Computed values

| Compound | Symmetry | Case | Theory | Remark | Result |
|---|---|---|---|---|---|
| gas-phase reaction WOCl3 → WOCl2 + Cl | - | - | a collision-limit estimate on CCSD(T)//PBE0-D3(BJ) with Lindemann falloff | not checked against measurements; a ground state's spin is unsure | log10 of an upper bound on the rate constant in s⁻¹ (300 °C, in 100 Pa of N2) -16.3 |
| gaseous TiCl2(NH3) | - | name: amminedichlorotitanium | PBE0-D3(BJ)//ωB97X-D3(BJ) | not checked against measurements; a ground state's spin is unsure | adiabatic electron affinity 0.50 eV; anion vertical detachment energy 0.54 eV |
| BN (boron nitride) | F-43m, no. 216 | B vacancy, charge -1, spin 1, about Cs symmetry, nucleus: N with 3 B at 1.51 to 1.52 Å, with the most spin, mean of 2 alike | DD-PBE0 on HSE06 geometries | - | isotropic ¹⁴N hyperfine coupling a 26.5 MHz; axial ¹⁴N hyperfine coupling b (A∥ = a + 2b) 16.3 MHz; quadrupole coupling eQVzz/h of ¹⁴N 2.14 MHz; net spin on the atom (in its Voronoi cell) 0.610 electrons |
| gaseous COS | - | name: carbonyl sulfide | CCSD(T)//ωB97X-D3(BJ) | - | vertical ionization energy 11.26 eV; adiabatic ionization energy 11.13 eV |
| fcc-Rh Σ13 symmetric tilt GB with boundary plane (510) and misorientation axis [001] | - | - | r2SCAN | - | shortest Rh-Rh distance 2.28 Å |
| Zr2Cu | C2/m, no. 12 | r²SCAN geometry, b < c < a setting | HSE06 + Boltzmann transport with a constant mean free path | not checked against measurements | transverse orbital magnetoresistance Δρ/ρ (averaged over three axes, with field times mean free path at 100 T nm) 1.9 %; transverse orbital magnetoresistance Δρ/ρ (averaged over three axes, with field times mean free path at 1000 T nm) 49 %; longitudinal orbital magnetoresistance Δρ/ρ (averaged over three axes, with field times mean free path at 100 T nm) 1.1 %; longitudinal orbital magnetoresistance Δρ/ρ (averaged over three axes, with field times mean free path at 1000 T nm) 24 % |
| surface decomposition of Al(C2H5)F2* to Al(C2H5)F* + F* on the Al termination of Al3Ti(110) | - | - | optB88-vdW//rev-vdW-DF2 | the same calculation in rev-vdW-DF2 missed its lab check | activation barrier from the adsorbed reactant 0.60 eV; energy of the transition state relative to the gas-phase reactant -1.35 eV |
| InGaZnO4 (amorphous, low density, 4.75 g/cm³) | - | O atom (bonded to 2 In and 1 Ga; 2.42 Å from the defect) at interstitial H (charge +1; as a hydroxyl; nearest metals Zn at 2.6 Å, In at 2.6 Å, In at 2.7 Å, Ga at 3.3 Å and Ga at 3.6 Å) | HSE06 on r2SCAN geometries | such values missed their lab check; a learned potential made the glass; includes a lasting rearrangement of the glass | quadrupole coupling C_Q of ¹⁷O 3.89 MHz |
| clean Mo(110) surface | - | Ta atom (bonded to 5 Cl, and to 2 Mo of the surface) of intact adsorbed TaCl5, θ = 0.89 nm⁻² | PBEsol ΔSCF on r2SCAN+rVV10 geometries | not checked against measurements; at best metastable, as a reacted form is lower; less sure for a transition metal in a compound | core-level Ta 4f7/2 binding-energy shift (relative to Ta bonded to 5 Cl in gaseous TaCl5, after adding the adsorbate-free surface's work function) -5.04 eV |
| zinc-blende boron arsenide | - | Ga replacing B, neutral point defects, number density 1·10²⁰ cm⁻³ | HSE06 (partly with r2SCAN force constants) + T-matrix and Boltzmann transport | the same calculation in r2SCAN missed its lab check | mean phonon-defect scattering rate from the force-constant change alone (1.5 THz) 0.083 ns⁻¹; mean phonon-defect scattering rate from the force-constant change alone (2 THz) 0.28 ns⁻¹; mean phonon-defect scattering rate from the force-constant change alone (3 THz) 2.1 ns⁻¹; mean phonon-defect scattering rate from the force-constant change alone (4 THz) 23 ns⁻¹; mean phonon-defect scattering rate from the force-constant change alone (6 THz) 50 ns⁻¹; mean phonon-defect scattering rate from the force-constant change alone (8 THz) 20 ns⁻¹ |
| Sb-doped InGaZnO4 (R3m, 11.1% of Zn sites substituted, 1.4×10²¹ cm⁻³) | - | Ga/Zn layer-ordered crystal, periodic neutral dopants, pristine r2SCAN cell, no SOC | TASK on r2SCAN geometries | not checked against measurements | Fermi level above the conduction band edge (undoped host with as many electrons in jellium) 1.262 eV |
| an antiparallel bilayer of SnS2 sliding from AbC AcB to AbC BaC stacking | - | under a vertical pressure of 1 GPa, sites lettered from the bottom, anions in capitals | rev-vdW-DF2 | not checked against measurements | lattice constant (fixed at the lone layer's) 3.676 Å; change in the electrostatic potential step (vacuum above minus below) -60.1 mV; switchable 2D polarization (half the magnitude of the change in the vertical dipole per area) 0.266 pC/m; 2D elastic constant C11 of one layer 72.2 N/m; 2D elastic constant C12 of one layer 17.1 N/m |
| interstitial N2 in amorphous In-Ga-O (In:Ga = 3:1) | - | average over void-adjacent sites, E_F = E_C, referenced to gas-phase N2 | DD-PBE0 | a learned potential made the glass; not checked against measurements; without dispersion | formation energy (charge 0) 1.71 eV |
| gaseous Hf(MeCp)Me | - | name: methyl(methylcyclopentadienyl)hafnium | ωB97X-D3(BJ) | - | zero-point energy 3.951 eV |
| CO on Te's site in free-standing monolayer 2H-MoTe2 | - | - | r2SCAN+rVV10 + spin-orbit coupling | such values missed their lab check | transition level above valence band (+1/0) -0.23 eV; transition level below conduction band (+1/0) 1.27 eV; transition level relative to the vacuum level (+1/0) -5.18 eV; transition level above valence band (0/-1) 0.79 eV; transition level below conduction band (0/-1) 0.25 eV; transition level relative to the vacuum level (0/-1) -4.16 eV |
| Cl at the asymmetric Σ75 52.2° GB with planes (3 -4 0)/(2 -11 10) in face-centred cubic Ir | - | energetically lowest configuration sampled, 3.61 solute atoms per square nanometre | r2SCAN | the solute changed the boundary's structure; a lower structure may exist | shortest Cl-Ir distance 2.28 Å; mean Bader charge of the Cl solute atoms -0.35 e; mean Voronoi volume of the Cl solute atoms 18.9 Å³ |
| cluster of 4 Ag atoms on the clean β-Si3N4(0001) surface | - | unreacted with the surface | r2SCAN+rVV10 | this method missed its lab check; the surface is metastable, as it has a lower form | energy of the heaped or upright form less the flat-lying form 0.09 eV |
| epitaxial Ni strained to the in-plane lattice of Al(100) | - | - | r2SCAN+rVV10 | - | biaxial misfit strain (positive if stretched) (against its own fcc (100)) 15.1 %; biaxial misfit strain (positive if stretched) (against bcc (100) at the same volume per atom) 2.5 % |
| pseudomorphic W on Re(0001) | - | - | r2SCAN+rVV10 | - | lower principal misfit strain (positive if stretched) (against its own bcc (110)) -13.0 %; higher principal misfit strain (positive if stretched) (against its own bcc (110)) 6.6 %; biaxial misfit strain (positive if stretched) (against fcc (111) at the same volume per atom) -2.3 % |
| clean Co(0001) surface | - | surface Co atom (bonded to H and 9 Co, and to C of the adsorbate; 0.1 Å above the adsorbate-free surface's top heavy atom) beside reacted Pt(MeCp)Me3 (split into C7H10Pt (on Co) and 2 × CH3 (on Co)), θ = 1.19 nm⁻² | r2SCAN on r2SCAN+rVV10 geometries | other products may be lower | Bader charge of Co (ground state) 0.06 e; Bader charge of Co (with the core hole, counting its charge) -0.04 e; local spin moment of Co (ground state) 1.76 μB; local spin moment of Co (with the core hole) 0.48 μB |
| vacancy-compensated Mg-doped Pca2₁ ZrO2, Mg on 3.12% of cation sites and vacancies on 1.56% of O sites | - | (111) film, +1% biaxial strain, Zr31MgO63 SQS cell, homogeneous polarization switching via the tetragonal phase | r2SCAN+rVV10 | - | mean travel of the anions relative to the cations 0.516 Å; effective charge of an anion over its travel -1.97 e |
| amorphous SiO2 with 4.1 OH/nm² | - | reaction O-[C4H12NSi]* + HfCp(OMe)3 → O-Hf(C5H5)(OMe)2* + [C4H12NSi]OMe (HfCp(OMe)3 = (cyclopentadienyl)trimethoxohafnium) at a full inhibitor layer of bis(dimethylamino)dimethylsilane (bound by SiMe2(NMe2)2 + H* → SiC4H12N* + C2H7N; 2.1 per nm²), less one molecule per cell,, 1.45 nm² periodic slab, gas held at 10 Pa | transition-state theory on ωB97M-V//r2SCAN+rVV10 | not checked against measurements; from a constrained structure, not a true saddle; one patch of a glass that a learned potential made; the reference layer relaxed to a lower form; the slab has a lower form; with estimated vibrations | log10 of the net rate per site in s⁻¹, ignoring competing reactions (150 °C) -10.7; log10 of the net rate per site in s⁻¹, ignoring competing reactions (250 °C) -9.7; log10 of the net rate per site in s⁻¹, ignoring competing reactions (350 °C) -9.0 |
| interstitial C atom at the boundary between fcc Cu grains meeting on (1 -4 1)/(-11 -4 5), asymmetric Σ27, 35.4° | - | site ranked 10 of 65 by stability with a machine-learned interatomic potential (1 = most stable), 1.23 solute atoms/nm² | r2SCAN | - | shortest C-Cu distance 1.90 Å; Bader charge of the C solute -1.00 e; Voronoi volume of the C solute 8.0 Å³ |
| MgO(111) (hydroxylated, bridging OH: 13.1 nm⁻²) | - | O atom (bonded to O and 3 Mg of the surface) of reacted atomic O (turned into HO2 (with OH from the slab, on Mg)), θ = 1.09 nm⁻² | r2SCAN ΔSCF on r2SCAN+rVV10 geometries | other products may be lower | initial-state part of the O 1s shift (relative to the substrate's own line) 2.19 eV |
| SiHMe3 adsorbed on fluorinated α-Al2O3(0001), with 15.3 bridging F per nm² | - | coverage 0.73 per nm², intact | HSE06-D3//r2SCAN+rVV10 | not checked against measurements | adsorption energy (negative if bound) -0.37 eV |
| hydroxylated (-111) surface of monoclinic HfO2 with terminal and bridging OH coverages of 2.3 and 2.3 nm⁻², respectively | - | reaction O-H* + SiMe3(NMe2) → O-SiMe3* + HNMe2 (SiMe3(NMe2) = (dimethylamino)trimethylsilane), 1.31 nm² periodic slab, gas held at 10 Pa | transition-state theory on r2SCAN+rVV10 | this method missed its lab check on sticking probabilities; the reference surface relaxed to a lower form | log10 of the reverse rate constant in s⁻¹ (250 °C) -0.5; log10 of the reaction probability per collision (250 °C) -4.5 |
| hafnium replacing one molybdenum atom 2.4 Å beneath the silicon-terminated (10-11) face of hexagonal MoSi2 | - | - | rev-vdW-DF2 | - | height of Hf above the clean surface's top atoms -2.10 Å; displacement of Hf from the lattice site 0.28 Å; distance from Hf to the nearest Si 2.64 Å; distance from Hf to the nearest Mo 2.99 Å; Bader charge of Hf 1.25 e; largest displacement of a host atom 0.92 Å |
| the Si vacancy on Si-terminated C54 TiSi2(111) | - | ideal cut, with a the shortest axis and c the longest | PBEsol + transition-state theory with r2SCAN vibrations | the same calculation in r2SCAN missed its lab check on pure metals' adatoms; another, rearranged cut of this plane is lower; the path runs obliquely to this direction | log10 of the defect's own diffusion coefficient in cm²/s at 300 °C (across [-110]) -13.1; log10 of the surface mass-transport diffusivity δD in cm³/s at 100 °C (across [-110], stoichiometric crystal) -35.2; log10 of the surface mass-transport diffusivity δD in cm³/s at 300 °C (across [-110], stoichiometric crystal) -26.4; log10 of the surface mass-transport diffusivity δD in cm³/s at 400 °C (across [-110], stoichiometric crystal) -24.0 |
| amorphous Ga-Zn oxide (Ga:Zn = 1:5) | - | O atom (bonded to 4 Zn; 3.44 Å from the defect) at an O vacancy (charge 0; the missing O was bonded to 1 Ga and 2 Zn; nearest metals Ga at 1.6 Å, Zn at 1.7 Å, Zn at 2.4 Å, Zn at 2.8 Å and Zn at 2.8 Å) | LAK on r2SCAN geometries | such values missed their lab check; a learned potential made the glass | quadrupole coupling C_Q of ¹⁷O -2.23 MHz |
| lone In atom on free-standing defective graphene with a two-atom vacancy | - | - | rev-vdW-DF2 on r2SCAN+rVV10 geometries | not checked against measurements; leaving the opening costs more | barrier to pass through the sheet from its deepest site 0.67 eV |
| C_O in an amorphous-Al2O3 stack between W(110) electrodes carrying 6.2×10¹⁴ additional O per cm² | - | site coordinated to 1 Al and 3 W, 1.2 Å from the electrode's surface plane at interface 1, 8.8×10¹³ cm⁻² | r2SCAN | one site in one model; not checked against measurements | formation energy at the electrode's Fermi level (against graphite and O2 molecules) 4.35 eV |
| otherwise H-saturated Si(001)(2×1) | - | reaction SiH2Cl2(g) → SiH2Cl* + Cl* (dissociative adsorption; SiH2Cl goes to the Ge atom and Cl to the Si atom) at the two atoms of one dimer (bare Si and bare Ge), A = 2.36 nm² per surface cell | transition-state theory on ωB97M-V//r2SCAN+rVV10 | r2SCAN+rVV10 missed its lab check on barriers | log10 of the rate constant of crossing the barrier in s⁻¹ (from the adsorbed state, 800 °C) 10.8; log10 of the rate constant of crossing the barrier in s⁻¹ (from the adsorbed state, 1000 °C) 11.0 |